Calculated properties

1. Pt5Ni4Cu (P4/mmm), Ga substituting for Pt (site 1 of 3), 20% Ga: DFT-PBEsol a 2.712 Å, cell parameter along the c axis 17.25 Å, mean distance between the dopant and its 12 nearest neighbours 2.536 Å, ΔV_atom/V_atom -1.883 %
2. Mo3SnS5Se3 (P3m1): r2SCAN+D3(BJ) a 3.323 Å, cell parameter along the c axis 25.02 Å
3. fcc Ir (Fm-3m), Cr substituting for Ir, 1 in 27: DFT-r2SCAN a 3.835 Å, mean distance between the dopant and its 12 nearest neighbours 2.667 Å, ΔV_atom/V_atom -0.701 %
4. HfPd5Zn (P4/mmm): DFT-r2SCAN a 4.034 Å, cell parameter along the c axis 6.900 Å
5. Ga2Al (P4/mmm), Cd_Ga center, 1 in 36: DFT-r2SCAN a 2.889 Å, cell parameter along the c axis 6.386 Å, mean distance between the dopant and its 9 nearest neighbours 2.907 Å, ΔV_atom/V_atom 0.471 %
6. NbWIr3Co3 (Amm2), Ru_Ir center (site 1 of 2), 1 in 12: DFT-r2SCAN a 4.314 Å, lattice parameter b 5.398 Å, cell parameter along the c axis 9.218 Å, mean distance between the dopant and its 12 nearest neighbours 2.667 Å, ΔV_atom/V_atom -0.190 %
7. WRh3 (P63/mmc), Ir substituting for Rh, 1 in 18: DFT-r2SCAN a 5.467 Å, cell parameter along the c axis 4.345 Å, mean distance between the dopant and its 12 nearest neighbours 2.710 Å, ΔV_atom/V_atom 0.165 %
8. CsCl-type MnPd, Ir_Pd center, 1 in 16: DFT-r2SCAN a 3.102 Å, mean distance between the dopant and its 8 nearest neighbours 2.657 Å, ΔV_atom/V_atom -0.611 %
9. LiInTe2 (Pnnm): DFT-HSE06 a 6.943 Å, lattice parameter b 7.427 Å, cell parameter along the c axis 4.238 Å, crystal density 5.729 g cm⁻³, ⟨dNN⟩ 2.925 Å, average nearest-neighbor distance around In (CN = 6) 2.985 Å; vs experiment: LiInTe2 (tetragonal, I-42d): density = 4.87 g/cm³
10. SrNi4P2, (001) film, about 9 Å thick (on the ordered crystal's own axes): DFT-PBEsol a 10.27 Å, lattice parameter b 10.27 Å, ⟨dNN⟩ 2.328 Å, thickness excluding van der Waals radii 8.053 Å
11. MoRu2Ni (P4/mmm): DFT-r2SCAN a 3.807 Å, cell parameter along the c axis 3.650 Å
12. SrMgZnGa2 (I-4m2), Li_Ga center, 1 in 10: DFT-r2SCAN a 4.402 Å, cell parameter along the c axis 11.42 Å, mean distance between the dopant and its 5 nearest neighbours 2.757 Å, ΔV_atom/V_atom 1.034 %
13. hcp Ni (P63/mmc), Nb substituting for Ni, 1 in 36: DFT-r2SCAN a 2.461 Å, cell parameter along the c axis 4.085 Å, mean distance between the dopant and its 12 nearest neighbours 2.515 Å, ΔV_atom/V_atom 1.759 %
14. LaAuZn2In (I-4m2), Pb substituting for In, 1 in 5: DFT-r2SCAN a 4.428 Å, cell parameter along the c axis 11.01 Å, mean distance between the dopant and its 4 nearest neighbours 2.740 Å, ΔV_atom/V_atom 0.708 %
15. KZnP (P-6m2): DFT-HSE06 a 4.082 Å, cell parameter along the c axis 5.156 Å, crystal density 3.023 g cm⁻³, ⟨dNN⟩ 2.736 Å, minimum interatomic distance 2.357 Å
16. zinc-blende GaSb (F-43m), Ag substituting for Ga, 1 in 16: DFT-r2SCAN a 6.132 Å, mean distance between the dopant and its 4 nearest neighbours 2.666 Å, ΔV_atom/V_atom 0.100 %
17. stannite Cu2ZnSiTe4 (I-42m), Hg_Cu center, 10% Hg: DFT-r2SCAN a 6.035 Å, cell parameter along the c axis 11.97 Å, mean distance between the dopant and its 4 nearest neighbours 2.805 Å, ΔV_atom/V_atom 2.471 %
18. In3GaAl2N6 (R3), B_Ga center, 1 in 4: DFT-r2SCAN a 5.715 Å, cell parameter along the c axis 16.32 Å, mean distance between the dopant and its 4 nearest neighbours 1.726 Å, ΔV_atom/V_atom -2.035 %
19. SnPt3Se8 (C2/m), Ga_Pt center (site 1 of 2), 1 in 6: r2SCAN+D3(BJ) a 22.49 Å, lattice parameter b 3.755 Å, cell parameter along the c axis 6.516 Å, mean distance between the dopant and its 6 nearest neighbours 2.600 Å, ΔV_atom/V_atom -2.438 %
20. Ba2MgAu6Si (R-3m): DFT-r2SCAN a 6.794 Å, cell parameter along the c axis 18.36 Å
21. Sc3Ru2Pt (P-3m1), Ag_Pt center, 1 in 6: DFT-r2SCAN a 4.557 Å, cell parameter along the c axis 11.14 Å, mean distance between the dopant and its 14 nearest neighbours 3.002 Å, ΔV_atom/V_atom 0.633 %
22. Cs3RbHg2Sn2 (Pm), Ba_Rb center, 1 in 4: DFT-r2SCAN a 6.879 Å, lattice parameter b 7.006 Å, cell parameter along the c axis 7.825 Å, mean distance between the dopant and its 15 nearest neighbours 4.331 Å, ΔV_atom/V_atom -1.900 %
23. Rb3LaCl6 (R-3), S_Cl center, 1 in 18: DFT-HSE06 a 8.261 Å, cell parameter along the c axis 20.00 Å, average nearest-neighbor distance at the doped site 2.884 Å, ΔV_atom/V_atom 0.633 %
24. Ba4SrTe5 (R-3m), As_Te center (site 2 of 3), 1 in 20: DFT-r2SCAN a 4.924 Å, cell parameter along the c axis 60.67 Å, mean distance between the dopant and its 6 nearest neighbours 3.450 Å, ΔV_atom/V_atom -0.605 %